{"formula": "ZnMnF6", "sg": "P-31c", "case": "at 300 K", "xc": "r2SCAN+U", "lattice thermal conductivity [W/(m K)]": 4.9, "isotopically pure lattice thermal conductivity [W/(m K)]": 4.9, "lattice thermal conductivity in 100 nm grains [W/(m K)]": 3.7, "lattice thermal diffusivity [mm²/s]": 1.7, "isochoric heat capacity [MJ/(m³ K)]": 2.93, "heat capacity weighted anharmonic linewidth percent of frequency": 2.6}
{"formula": "CuInAl4S8", "sg": "R3m", "case": "at 300 K", "xc": "r2SCAN", "lattice thermal conductivity [W/(m K)]": 4.8, "isotopically pure lattice thermal conductivity [W/(m K)]": 4.8, "lattice thermal conductivity in 100 nm grains [W/(m K)]": 2.7, "lattice thermal diffusivity [mm²/s]": 2.4, "isochoric heat capacity [MJ/(m³ K)]": 1.96, "heat capacity weighted anharmonic linewidth percent of frequency": 2.1}